DFT results

Q: What does HSE give for Ba2BiKO5 (Immm)?
A: The calculated band gap is 3.08 eV.

Task: estimate the LDA result for Ta3V8Au (P3m1).
Answer: DOS within ~0.4 eV of E_F 1.056 states/eV per atom

Q: What does EAM (force field) give for CoFe3NiPt5 (Pm)?
A: The Voigt–Reuss–Hill shear modulus is 57.82 GPa, the VRH-averaged elastic modulus E is 159.3 GPa, the highest zone-center phonon frequency of the computed cell is 238.4 cm-1, the mixing energy relative to Fe3Pt5Ni2 and Fe3Pt5Co2 in the P2/m structure is 0.133 meV/atom, the VRH Poisson's ratio is 0.378 and the isotropic aggregate V_P is 4.238 km s⁻¹.

Task: estimate the GGA-PBEsol result for the (010) face of ordered Hf0.5Ti0.5NbO4 (Imm2) (t_film = 10.1 Å) (remark: doubtful: a label or description may not fit the structure that was computed).
Answer: E_surf 0.75 J/m2